Computed values

| formula | symmetry | case | functional | remark | Huang Rhys factor (charge +1, from the geometry of charge 0) |
|---|---|---|---|---|---|
| quartz (silica) | P3221, No. 154 | Ga_{Si}-Zr_{Si} associate, net spin moment: 2 μB for charge +1, 1 μB for charge 0, metastable defect configuration for charge 0 | r2SCAN meta-GGA | it has rearranged away from the named sites; the same atoms are lower as another defect; one vibration describes it poorly; one charge would lose its carrier to a band; from an extrapolated curve; such values missed their lab check | 47 |